Calculated properties

ScRuCoP2 (I-4m2); r²SCAN; density of states within about 0.2 eV of the Fermi level 0.408 states/eV per atom
In2Al4P5As (#156), Sn_In defect (site 1 of 2), 12.5% Sn substitution; BEEF-vdW (remark: doubtful: the moment doesn't fit the electron count, so bands are partly filled on this k-mesh); net spin moment of the cell 0.556 μB; largest spin moment on one atom 0.083 μB
ZrS (#129), Pd_Zr defect, 1 in every 16 substituted; LDA (remark: doubtful: the cells may differ in a second way, such as a distortion that only some of them made, so their differences needn't come from the stated change); density of states within about 0.4 eV of the Fermi level 0.529 states/eV per atom
Hf2ZrNi (110) surface (#123), 4.5-Å-thick slab; mBEEF; computed band gap 0.0 eV
Cd4ZnSe5 (11-20) surface (#160), 8.5-Å-thick slab; r²SCAN; ionization potential 6.0 eV
ScVO4 (#13), Vac_V (q = 0) defect, 48-atom supercell, referenced to the pure elements; HSE06; formation energy 16.0 eV
Y3As2Bi (10-10) surface (#164), 14.3-Å-thick slab; PBEsol; work function 4.0 eV
Sb2SSe2 (#166); LDA; lowest optical phonon at the zone centre (negative if imaginary) 57.27 cm⁻¹